Simulation summary

[r2SCAN] IrAl (Pm-3m), Bi migration by the vacancy mechanism, on Al's site, paired with a vacancy of Al: net atomic charge of Bi from Bader analysis, lowest-energy state = 0.78 e, m_Bi, lowest-energy state = 0 Bohr magnetons, defect-induced volume change upon relaxation, lowest-energy state = 6.7 Å³, d_min(Bi-Ir) in the lowest-energy configuration = 2.64 Å, d_min(Bi-Al) in the lowest-energy configuration = 3.06 Å
[r2SCAN] ZrN (Fm-3m), Bi migration by the vacancy mechanism, on N's site, paired with a vacancy of N: net atomic charge of Bi from Bader analysis, lowest-energy state = -1.26 e, m_Bi, lowest-energy state = 0 Bohr magnetons, defect-induced volume change upon relaxation, lowest-energy state = 25.7 Å³, d_min(Bi-Zr) in the lowest-energy configuration = 2.61 Å, d_min(Bi-N) in the lowest-energy configuration = 3.22 Å
[r2SCAN] HfN (Fm-3m), Bi on N's site: q_Bader(Bi) = -1.36 e, μ(Bi) = 0 Bohr magnetons, trace of the relaxation volume tensor = 27.1 Å³, closest Bi-Hf contact = 2.58 Å, closest Bi-N contact = 3.25 Å
[r2SCAN] cubic PtAl2 (Fm-3m, No. 225), bismuth diffusion via vacancies, substitutional on the Al site, paired with V_Al: Bader charge on Bi at the saddle point = 0.33 e, μ(Bi) at the transition state = 0 Bohr magnetons, transition-state relaxation volume = 8.1 Å³, shortest Bi-Pt interatomic distance at the saddle point = 2.69 Å, shortest Bi-Al interatomic distance at the saddle point = 3.02 Å